Computed values

rev-vdW-DF2 gives the SiH3 adsorbate layer on the Si termination of TiSi(210) (axis convention b < c < a) (0.97 nm² cell) (remark: not checked against measurements; at best metastable in rev-vdW-DF2) a mean formation energy per adsorbate (7.2 per nm², against SiH4(g) and H2(g)) of -0.60 eV. optB88-vdW//rev-vdW-DF2 gives NH2/CoSi2(111) adlayer system with Si termination (1.12 nm² cell) (remark: not checked against measurements; the surface itself rearranges) a mean formation energy per adsorbate (9.9 per nm², against NH3(g) and H2(g)) of -0.65 eV, a mean formation energy per adsorbate (11.7 per nm², against NH3(g) and H2(g)) of -0.60 eV, a mean formation energy per adsorbate (12.6 per nm², against NH3(g) and H2(g)) of -0.50 eV and a mean formation energy per adsorbate (16.1 per nm², against NH3(g) and H2(g)) of -0.05 eV. rev-vdW-DF2 predicts that a layer of I adatoms on ScSi(010) with Sc/Si termination (c < a < b setting) (1.16 nm² cell) (remark: not checked against measurements; the program warned about an electronic state) has a mean formation energy per adsorbate (0.9 per nm², against I2(g)) of -2.73 eV, a mean formation energy per adsorbate (1.7 per nm², against I2(g)) of -2.69 eV, a mean formation energy per adsorbate (2.6 per nm², against I2(g)) of -2.64 eV, a mean formation energy per adsorbate (3.4 per nm², against I2(g)) of -2.61 eV, a mean formation energy per adsorbate (4.3 per nm², against I2(g)) of -2.52 eV and a mean formation energy per adsorbate (5.2 per nm², against I2(g)) of -2.44 eV. optB88-vdW//rev-vdW-DF2 predicts that SiF/Pt(111) (1.29 nm² cell) (remark: the surface itself rearranges; may be far too high, as forms that rebuild the surface were set aside) has a mean formation energy per adsorbate (7.8 per nm², against HF(g), SiH4(g) and H2(g)) of -3.05 eV. r2SCAN+rVV10//rev-vdW-DF2 predicts that the (112) facet of tetragonal WSi2, Si-terminated, with adsorbed CH (1.24 nm² cell) (remark: not checked against measurements) has a mean formation energy per adsorbate (0.8 per nm², against CH4(g) and H2(g)) of 0.81 eV, a mean formation energy per adsorbate (3.2 per nm², against CH4(g) and H2(g)) of 0.91 eV and a mean formation energy per adsorbate (9.6 per nm², against CH4(g) and H2(g)) of 1.31 eV. RPBE//rev-vdW-DF2 gives B adatom overlayer on Ru(10-15) (1.35 nm² cell) (remark: the surface itself rearranges) a mean formation energy per adsorbate (5.9 per nm², against BH3(g) and H2(g)) of -1.46 eV, a mean formation energy per adsorbate (8.9 per nm², against BH3(g) and H2(g)) of -1.45 eV, a mean formation energy per adsorbate (11.8 per nm², against BH3(g) and H2(g)) of -1.41 eV, a mean formation energy per adsorbate (14.8 per nm², against BH3(g) and H2(g)) of -1.31 eV and a mean formation energy per adsorbate (23.6 per nm², against BH3(g) and H2(g)) of -1.15 eV. rev-vdW-DF2 predicts that an adlayer of atomic Si on Si-terminated TaSi2(10-12) (1.53 nm² cell) (remark: not checked against measurements; lies above a mixture of thinner and denser layers in rev-vdW-DF2) has a mean formation energy per adsorbate (2.0 per nm², against SiH4(g) and H2(g)) of -0.37 eV. r2SCAN+rVV10//rev-vdW-DF2 predicts that Si adlayer on the Al-terminated θ-CuAl2(001) surface (1.46 nm² cell) (remark: not checked against measurements) has a mean formation energy per adsorbate (0.7 per nm², against SiH4(g) and H2(g)) of -0.39 eV, a mean formation energy per adsorbate (2.7 per nm², against SiH4(g) and H2(g)) of -0.32 eV, a mean formation energy per adsorbate (5.5 per nm², against SiH4(g) and H2(g)) of -0.13 eV, a mean formation energy per adsorbate (8.2 per nm², against SiH4(g) and H2(g)) of -0.01 eV, a mean formation energy per adsorbate (13.7 per nm², against SiH4(g) and H2(g)) of 0.10 eV and a mean formation energy per adsorbate (19.2 per nm², against SiH4(g) and H2(g)) of 0.23 eV. RPBE//rev-vdW-DF2 gives an adlayer of Cp on Mo/Si-terminated tetragonal MoSi2(110) (1.25 nm² cell) (remark: not checked against measurements) a mean formation energy per adsorbate (0.8 per nm², against CH4(g) and H2(g)) of 6.56 eV, a mean formation energy per adsorbate (1.6 per nm², against CH4(g) and H2(g)) of 6.75 eV, a mean formation energy per adsorbate (2.4 per nm², against CH4(g) and H2(g)) of 6.77 eV, a mean formation energy per adsorbate (3.2 per nm², against CH4(g) and H2(g)) of 6.99 eV, a mean formation energy per adsorbate (4.0 per nm², against CH4(g) and H2(g)) of 7.25 eV and a mean formation energy per adsorbate (4.8 per nm², against CH4(g) and H2(g)) of 7.58 eV. optB88-vdW//rev-vdW-DF2 predicts that the NH2 adlayer on the N-terminated ε-TaN(10-11) surface (1.12 nm² cell) (remark: not checked against measurements; lies above a mixture of thinner and denser layers in rev-vdW-DF2) has a mean formation energy per adsorbate (5.4 per nm², against NH3(g) and H2(g)) of -1.64 eV. RPBE//rev-vdW-DF2 gives an adlayer of CHC on Si-terminated HfSi(210) (axes b < c < a) (1.07 nm² cell) (remark: not checked against measurements) a mean formation energy per adsorbate (6.5 per nm², against CH4(g) and H2(g)) of 3.92 eV, a mean formation energy per adsorbate (7.5 per nm², against CH4(g) and H2(g)) of 4.03 eV and a mean formation energy per adsorbate (8.4 per nm², against CH4(g) and H2(g)) of 4.18 eV. r2SCAN+rVV10//rev-vdW-DF2 predicts that an adlayer of NH2 on Si-terminated PtSi(011) (axes b < a < c) (1.58 nm² cell) (remark: not checked against measurements; lies above a mixture of thinner and denser layers in rev-vdW-DF2) has a mean formation energy per adsorbate (5.7 per nm², against NH3(g) and H2(g)) of -1.19 eV and a mean formation energy per adsorbate (6.3 per nm², against NH3(g) and H2(g)) of -1.07 eV. rev-vdW-DF2 gives an adlayer of NH on Al/Sc-terminated Al3Sc(111) (1.16 nm² cell) (remark: not checked against measurements; lies above a mixture of thinner and denser layers in rev-vdW-DF2) a mean formation energy per adsorbate (8.6 per nm², against NH3(g) and H2(g)) of -1.17 eV and a mean formation energy per adsorbate (12.1 per nm², against NH3(g) and H2(g)) of -1.06 eV. optB88-vdW//rev-vdW-DF2 gives CsCl-type RuSi(110) slab with Ru/Si termination and a CH3C adsorbate layer (0.97 nm² cell) (remark: not checked against measurements; a forced packing, past saturation) a mean formation energy per adsorbate (11.3 per nm², against CH4(g) and H2(g)) of 2.75 eV and a mean formation energy per adsorbate (12.3 per nm², against CH4(g) and H2(g)) of 3.05 eV. rev-vdW-DF2 predicts that OH/Al3Ti(110) adlayer system with Al termination (1.4 nm² cell) (remark: not checked against measurements; the surface itself rearranges; at best metastable in rev-vdW-DF2; may be far too high, as forms that rebuild the surface were set aside) has a mean formation energy per adsorbate (17.1 per nm², against H2O(g) and H2(g)) of -1.29 eV. RPBE//rev-vdW-DF2 gives C adlayer on the mixed Al/Ni-terminated NiAl(110) surface (0.94 nm² cell) (remark: not checked against measurements) a mean formation energy per adsorbate (1.1 per nm², against CH4(g) and H2(g)) of 2.40 eV and a mean formation energy per adsorbate (4.3 per nm², against CH4(g) and H2(g)) of 2.85 eV.